At the PBEsol level, In2GaAl3N6 (space group P31m, No. 157) shows a CBM effective mass of 0.17 m0. At the LDA level, W2Mo2SSe7 (space group Pm) (+4.5% biaxial strain in the (001) plane) shows a CBM effective mass of 0.52 m0. According to r²SCAN, GeSiO4 (space group P21/c) (+0.75% uniaxial strain along [001]) has a CBM effective mass of 0.38 m0. According to r²SCAN, kyanite (Al2SiO5) (at 4.5 gigapascals) has a CBM effective mass of 0.42 m0. According to PBEsol, InAlGa2S6 (space group Cm, No. 8) has a CBM effective mass of 0.17 m0. At the RPBE level, cubic AlAs shows a CBM effective mass of 0.33 m0. In the lab, it shows an electron mass of 0.71 m_e (zinc blende, density-of-states). At the r²SCAN level, Sr4IBr7 (space group Cm, No. 8) shows a CBM effective mass of 0.36 m0. According to PBE, monoclinic HfO2 (space group P21/c) (+3% uniaxial strain along [010], other dimensions held) has a CBM effective mass of 1.28 m0. According to PBE, pyrochlore Y2Ge2O7 (space group Fd-3m) has a CBM effective mass of 0.31 m0. At the PBE level, NaLiB2Br8 (space group Amm2, No. 38) shows a CBM effective mass of 1.41 m0. According to LDA, ceria (CeO2) (space group Fm-3m) (+2% biaxial strain in the (111) plane) (remark: doubtful) has a CBM effective mass of 3.42 m0. At the PBEsol level, NaLi7O4 (space group Cm) (+0.5% biaxial strain in the (010) plane) shows a CBM effective mass of 0.65 m0. According to RPBE, β-NaFeO2-type MgSiN2 (under biaxial strain of -1% in the (010) plane) has a CBM effective mass of 0.36 m0. At the PBE+D3(BJ) level, LiInO2 (space group P4/nmm) shows a CBM effective mass of 0.43 m0. According to LDA, Al5GaAs4Sb2 (space group P1, No. 1) (under biaxial strain of -1% in the (100) plane) has a CBM effective mass of 0.08 m0. According to PBE, AlB3N4 (space group P3m1, No. 156) has a CBM effective mass of 0.74 m0. According to rSCAN, YGa2N3 (space group P-3m1) has a CBM effective mass of 0.34 m0. At the PBEsol level, hexagonal LiO (space group P63/mmc) (-0.5% uniaxial strain along [11-20]) shows a CBM effective mass of 0.89 m0. At the r2SCAN+D3(BJ) level, Na6CdBr8 (space group Fm-3m, No. 225) shows a CBM effective mass of 0.43 m0. According to PBE, Ca2SbTaO6 (space group I4/m) (at 4 GPa) has a CBM effective mass of 0.58 m0. According to r2SCAN+D3(BJ)-ATM, Li2H6SeSO10 (space group P1, No. 1) (remark: doubtful: this method may have relaxed the cell to another structure than the given one) has a CBM effective mass of 0.84 m0. According to GLLB-SC, ZnAl2ZrN4 (space group Pm, No. 6) (at 9 gigapascals) has a CBM effective mass of 0.39 m0. According to PBEsol+D3, cubic perovskite CsCdBr3 (space group Pm-3m) has a CBM effective mass of 0.15 m0. At the SCAN level, H2HgGeO4 (space group Pmc2_1, No. 26) (in the H2HgSiO4 lattice) (remark: doubtful: a control may not isolate what it is meant to, or may not be quite as described) shows a CBM effective mass of 0.27 m0.